In3Ga2AsNSb3 [P1] was studied in PBEsol+D3(BJ) (remark: doubtful: it includes the strain energy of another functional's geometry), where its mixing enthalpy with respect to C2 In3Ga2N2Sb3 and C2 In3Ga2As2Sb3 equals 1.857 meV atom⁻¹.
Within PBEsol, Hf2Pt2AlBi [I-42d] is found to have a volume of 21 Å^3/atom.
Within PBEsol, CuGa5O8 [F-43m] is found to have a DOS within ~0.4 eV of E_F of 0.446 states/eV per atom, a spin polarisation in the vicinity of the Fermi level of -14.20 % and a maximum site-projected spin moment of 0.113 Bohr magnetons.
Within SCAN, the neutral O interstitial (O_i) in HfRhSn [P-62c] (36-atom cell, chemical potentials of the pure elements) (remark: doubtful: it includes the strain energy of another functional's geometry) is found to have a formation energy of -3.3 eV.
Within PBEsol, a (10-10) film of SmCd2 (about 9 Å thick) is found to have a magnetic moment per atom of 2.2 μ_B/atom.
the Hf3RhCo2Al3 (10-10) surface [P-62m] (11.9-Å-thick slab) was studied in r2SCAN, where its electron work function equals 4.0 eV.
Within LDA, a neutral Ba self-interstitial (Ba_i) in BaScIrO6 [P312] (calculated in a cell of 27 atoms) is found to have a DOS within ~0.4 eV of E_F of 0.508 states/eV per atom, a spin polarisation in the vicinity of the Fermi level of 19.97 %, a total spin moment per cell of 7.125 Bohr magnetons and a maximum site-projected spin moment of 1.129 Bohr magnetons.
Hf substituting for Sc in ScPdIn5 [P4/mmm] (1 in 4) was studied in LDA, where its DOS within ~0.4 eV of E_F equals 0.431 states/eV per atom.
Within r2SCAN, a neutral Na vacancy (site 2 of 3) in Na5NpO6 [C2/m] (36-atom cell) is found to have a calculated widest DOS gap near the Fermi level E_F of 1.284 eV and a calculated highest occupied to lowest unoccupied eigenvalue gap of 0.000 eV.
Within vdW-DF3-opt2, a 2D form of HfZrS2Se2 [Cm] (3-layer stack) is found to have a valence band maximum below the vacuum level of 6.0 eV.
Within r2SCAN, the (100) surface of YB [Cmcm] (7.0 Å film) is found to have an average nearest-neighbor distance ⟨d_NN⟩ of 2.103 Å, a slab thickness d between the centres of the outermost atoms of 5.216 Å and a shortest nearest-neighbor distance of 1.632 Å.
A neutral Cd-site vacancy (VCd) (next to 6 Te) in Pb2CdSeTe2 [C2/m] (36-atom cell, chemical potentials of the pure elements) was studied in r²SCAN+rVV10, where its formation energy equals 1.8 eV.
Within MACE-MPA-0 (machine-learned potential), ZrTi5Pt4Ni2 [Pm] is found to have an enthalpy of formation of -0.8 eV/atom.
Within r2SCAN, Ba3Mg3In2Ge [P-62m] is found to have a volume of 33 Å^3/atom.
Within rev-vdW-DF2, Hf2Ta2TeS3Se4 [Cm] is found to have a volume of 23 Å^3/atom.
A neutral Sb-on-Ga antisite (site 6 of 7) in Ga7As2Sb5 [Cm] (42-atom cell, from the pure elements) was studied in r²SCAN+D4 (remark: doubtful: it includes the strain energy of another functional's geometry), where its formation energy equals 1.6 eV.